Simulation summary

[DFT (r2SCAN)] cubic CdZn3S4 in P-43m, No. 215: maximum thickness-shear electromechanical coupling coefficient k² = 1.1 %, largest effective transverse piezoelectric coefficient of a clamped film = 0.18 C m⁻², maximum thin-film energy harvesting figure of merit = 0.4 GPa
[DFT (r2SCAN)] hexagonal KCa(CO3)F in P-6m2, No. 187: maximum thickness-shear electromechanical coupling coefficient k² = 2.5 %, largest effective transverse piezoelectric coefficient of a clamped film = 0.36 C m⁻², maximum thin-film energy harvesting figure of merit = 1.7 GPa
[DFT (r2SCAN)] orthorhombic Sr2YGaS5 in Cmc2_1, No. 36: maximum thickness-shear electromechanical coupling coefficient k² = 1.0 %, largest effective transverse piezoelectric coefficient of a clamped film = 0.28 C m⁻², maximum thin-film energy harvesting figure of merit = 0.74 GPa
[r2SCAN+rVV10 and r2SCAN] Cd5Te4Se in P3m1: maximum thickness-shear electromechanical coupling coefficient k² = 1.2 %, largest effective transverse piezoelectric coefficient of a clamped film = 0.18 C m⁻², maximum thin-film energy harvesting figure of merit = 0.35 GPa
[r2SCAN+rVV10 and r2SCAN] orthorhombic InAlS3 in Cmc2_1, No. 36: maximum thickness-shear electromechanical coupling coefficient k² = 11.6 %, largest effective transverse piezoelectric coefficient of a clamped film = 0.94 C m⁻², maximum thin-film energy harvesting figure of merit = 7.4 GPa
[r2SCAN+rVV10 and r2SCAN] AsS2 in C2: maximum thickness-shear electromechanical coupling coefficient k² = 17.3 %, largest effective transverse piezoelectric coefficient of a clamped film = 0.68 C m⁻², maximum thin-film energy harvesting figure of merit = 3.2 GPa
[r2SCAN and PBEsol+U] hexagonal Ba3V2O3S4 in P6_3, No. 173: maximum thickness-shear electromechanical coupling coefficient k² = 1.6 %, largest effective transverse piezoelectric coefficient of a clamped film = 0.35 C m⁻², maximum thin-film energy harvesting figure of merit = 0.7 GPa
[r2SCAN+rVV10 and r2SCAN] tetragonal SrGa2Te4 in I422, No. 97: maximum thickness-shear electromechanical coupling coefficient k² = 0.1 %, largest effective transverse piezoelectric coefficient of a clamped film = 0.09 C m⁻², maximum thin-film energy harvesting figure of merit = 0.08 GPa
[DFT (r2SCAN)] monoclinic Nb3O7F in Cm, No. 8: maximum thickness-shear electromechanical coupling coefficient k² = 3.1 %, largest effective transverse piezoelectric coefficient of a clamped film = 0.72 C m⁻², maximum thin-film energy harvesting figure of merit = 3.4 GPa
[r2SCAN and HSE06] BaRuTeO6 in P312: maximum thickness-shear electromechanical coupling coefficient k² = 0.7 %, largest effective transverse piezoelectric coefficient of a clamped film = 0.28 C m⁻², maximum thin-film energy harvesting figure of merit = 0.73 GPa
[DFT (r2SCAN)] cubic TiMnPtAl in F-43m, No. 216: maximum thickness-shear electromechanical coupling coefficient k² = 3.9 %, largest effective transverse piezoelectric coefficient of a clamped film = 1.51 C m⁻², maximum thin-film energy harvesting figure of merit = 5.6 GPa
[DFT (r2SCAN)] ZnSe in R3m: maximum thickness-shear electromechanical coupling coefficient k² = 0.1 %, largest effective transverse piezoelectric coefficient of a clamped film = 0.06 C m⁻², maximum thin-film energy harvesting figure of merit = 0.04 GPa
[DFT (r2SCAN)] wurtzite AlP in P6_3mc, No. 186: maximum thickness-shear electromechanical coupling coefficient k² = 0.1 %, largest effective transverse piezoelectric coefficient of a clamped film = 0.09 C m⁻², maximum thin-film energy harvesting figure of merit = 0.1 GPa
[DFT (r2SCAN)] tetragonal Bi2Cu2O2SeS in P4mm, No. 99: maximum thickness-shear electromechanical coupling coefficient k² = 0.8 %, largest effective transverse piezoelectric coefficient of a clamped film = 0.32 C m⁻², maximum thin-film energy harvesting figure of merit = 0.11 GPa
[DFT (r2SCAN)] La3Bi5O12 in I-43m: maximum thickness-shear electromechanical coupling coefficient k² = 0.0 %, largest effective transverse piezoelectric coefficient of a clamped film = 0.04 C m⁻², maximum thin-film energy harvesting figure of merit = 0.01 GPa
[r2SCAN+rVV10 and r2SCAN] Al2SnTe in I-42d: maximum thickness-shear electromechanical coupling coefficient k² = 1.1 %, largest effective transverse piezoelectric coefficient of a clamped film = 0.21 C m⁻², maximum thin-film energy harvesting figure of merit = 0.4 GPa
[DFT (r2SCAN)] Zn2SiO4 in I-42m: maximum thickness-shear electromechanical coupling coefficient k² = 7.4 %, largest effective transverse piezoelectric coefficient of a clamped film = 0.56 C m⁻², maximum thin-film energy harvesting figure of merit = 5.2 GPa
[DFT (r2SCAN)] tetragonal Cu2CdSiSe4 in I-42m, No. 121: maximum thickness-shear electromechanical coupling coefficient k² = 0.9 %, largest effective transverse piezoelectric coefficient of a clamped film = 0.18 C m⁻², maximum thin-film energy harvesting figure of merit = 0.34 GPa
[r2SCAN+rVV10 and r2SCAN] orthorhombic SrAg2SnSe4 in I222, No. 23: maximum thickness-shear electromechanical coupling coefficient k² = 0.3 %, largest effective transverse piezoelectric coefficient of a clamped film = 0.16 C m⁻², maximum thin-film energy harvesting figure of merit = 0.23 GPa
[DFT (r2SCAN)] orthorhombic SrCa3Si2 in Pmc2_1, No. 26: maximum thickness-shear electromechanical coupling coefficient k² = 1.3 %, largest effective transverse piezoelectric coefficient of a clamped film = 0.35 C m⁻², maximum thin-film energy harvesting figure of merit = 0.53 GPa
[DFT (r2SCAN)] tetragonal AgGa5Se4S4 in P-42m, No. 111: maximum thickness-shear electromechanical coupling coefficient k² = 0.4 %, largest effective transverse piezoelectric coefficient of a clamped film = 0.13 C m⁻², maximum thin-film energy harvesting figure of merit = 0.2 GPa
[DFT (r2SCAN)] orthorhombic GaAlO3 in Pna2_1, No. 33: maximum thickness-shear electromechanical coupling coefficient k² = 4.0 %, largest effective transverse piezoelectric coefficient of a clamped film = 1.15 C m⁻², maximum thin-film energy harvesting figure of merit = 10.0 GPa
[r2SCAN+U and HSE06] orthorhombic Zr11VO24 in Pmm2, No. 25: maximum thickness-shear electromechanical coupling coefficient k² = 22.4 %, largest effective transverse piezoelectric coefficient of a clamped film = 3.67 C m⁻², maximum thin-film energy harvesting figure of merit = 19.3 GPa
[DFT (r2SCAN)] monoclinic Zn2Ge2AsP3 in C2, No. 5: maximum thickness-shear electromechanical coupling coefficient k² = 0.1 %, largest effective transverse piezoelectric coefficient of a clamped film = 0.11 C m⁻², maximum thin-film energy harvesting figure of merit = 0.1 GPa